Computed values

Q: What does DFT (r2SCAN) give for AlGaAsN in #25?
A: The theoretical band gap is 0.00 eV.

Q: What does HSE06@PBE give for the (11-20) surface plane of Ga3P2As in #156 (thickness t = 7.8 Å)?
A: The ionization potential (IP) is 5.63 eV.

Task: estimate the PBE+D3(BJ) result for a free-standing 2D crystal of BiSbSe2Te in #166 (3-layer) (remark: doubtful).
Answer: hole eff. mass (directional harmonic avg.) 6.096 mₑ

Task: estimate the PET-MAD-S 1.6 (machine-learned potential) result for the (010) surface plane of In2GaAl2As5 in #8 (thickness t = 6.3 Å).
Answer: E_surf 0.73 J/m^2

Task: estimate the hybrid DFT (HSE06) result for the (100) surface plane of Al3P2As in #44 (thickness t = 3.9 Å).
Answer: theoretical direct gap Eg,dir 3.120 eV

Measurements on CoSi (P213) find a work function of 4.87 eV (polycrystal).
Task: estimate the RPBE result for the (001) surface of B20 CoSi in P213 (8.9 Å film).
Answer: E_vac − EF 4.40 eV

Task: estimate the DFT (PBE) result for the (001) surface of Co in Fd-3m (4.3 Å film).
Answer: net magnetic moment μ 1.78 Bohr magnetons per atom

Q: What does DFT (PBE) give for the (11-20) surface plane of Cu2InAlSe4 in #164 (thickness t = 9.9 Å)?
A: The mean NN distance is 2.411 Å, the film thickness t from the outermost nuclear positions is 8.424 Å and the minimum atomic pair distance r_min is 2.309 Å.

Q: What does DFT (PBE) give for lanthanum yttrium oxide in #11?
A: The average electronic part of the relative permittivity is 4.609 and the directionally averaged long-wavelength refractive index is 2.147.

Q: What does PBE+D3(BJ) give for I_Se (site 1 of 3) in Sn4S5Se3 in #1 (substitution level 1/6)?
A: The lattice parameter a is 3.749 Å, the lattice constant b is 6.501 Å, the lattice constant c is 12.51 Å, the average distance from the dopant site to its 3 nearest neighbors is 3.033 Å and the ΔV/V (per-atom volumes) is 2.786 %.

Experimentally, AlP (F-43m) has a band gap of 2.45 eV (300 K).
Q: What does PBE0 give for zinc-blende aluminum phosphide?
A: The theoretical largest gap near EF is 3.121 eV and the theoretical energy gap between occupied and unoccupied states is 3.121 eV.

Task: estimate the MACE-MPA-0 (machine-learned potential) result for TiVSi4 in Amm2.
Answer: atomic volume 13.5 Å³/atom

Q: What does DFT (r2SCAN) give for Va_In^× (site 3 of 3) in InAlN2 in #8 (36 atoms/cell)?
A: The net spin magnetization integrated over the cell is 3 Bohr magnetons and the highest spin magnetic moment among all atomic sites is 0.641 Bohr magnetons.

Task: estimate the PBEsol0 result for InAlSb2 in P-4m2 (under +1% of biaxial strain in the (001) plane).
Answer: theoretical largest gap near EF 2.061 eV and theoretical energy gap between occupied and unoccupied states 2.061 eV

Q: What does DFT-LDA give for the (10-10) surface plane of Mg3SSe2 in #164 (thickness t = 13.1 Å) (remark: doubtful: it includes the strain energy of another functional's geometry)?
A: The E_surf is 1.25 J/m^2.

Q: What does DFT (r2SCAN) give for the (11-20) surface of GaBSb2 in R3m (8.0 Å film)?
A: The ionization potential (IP) is 4.82 eV.

Q: What does rVV10 give for Va_S^× (next to 2 Ge and 1 Sn) in SnGeSSe in #6 (32-atom simulation cell, with respect to the elemental phases)?
A: The E_f is 2.36 eV.

Task: estimate the DFT (PBEsol) result for the (100) surface of PbSn4Se5 in I4/mmm (8.5 Å film).
Answer: electron affinity χ 3.88 eV

Q: What does DFT (PBE) give for B_Si (next to 1 C) in Si7C in #215 (substitution level 1/28) (remark: doubtful)?
A: The DOS near EF (about ±0.4 eV) is 0.152 states/eV per atom.

Task: estimate the DFT (r2SCAN) result for S_N (next to 1 Hf, 1 Nb and 4 Zr) in Hf2Zr3NbN6 in #10 (substitution level 1/12).
Answer: DOS near EF (about ±0.4 eV) 0.295 states/eV per atom

Q: What does DFT (PBE) give for the (11-20) surface plane of InGaPAs in #160 (thickness t = 12.4 Å)?
A: The E_surf is 0.56 J/m^2.

Task: estimate the DFT (PBE) result for HfZr2TiN4 in Cmmm.
Answer: lattice parameter a 6.367 Å, lattice constant b 9.030 Å and lattice constant c 3.202 Å

Task: estimate the revPBE+D3(BJ) result for BiSb5Se3Te6 in #8 (remark: doubtful: it includes the strain energy of another functional's geometry).
Answer: formation energy from the elements -0.21 eV atom⁻¹

Q: What does DFT (PBE) give for Va_Pb^× (next to 5 Se and 1 Te) in Sn2Pb3Se4Te in #107 (30-atom simulation cell, with respect to the elemental phases) (remark: doubtful: it includes the strain energy of another functional's geometry)?
A: The E_f is 1.53 eV.